Computed values

crystal  symmetry  system  functional  remark  result
Y2AlBN4  Cm  7.5 GPa  PBE  -  reciprocal of the direction-averaged inverse hole effective mass 1.872 m₀
ordered Hf0.25Zr0.75O2  Pm  -  LDA  doubtful  electron band mass 1.72 m₀
Si5Ge2Sn3  Cm  -  LDA  -  mean atomic volume 23.4 Å^3/atom
W4MnFeB4  P4/m  -  SevenNet-l3i5 (machine-learned potential)  -  E_form -0.41 eV atom⁻¹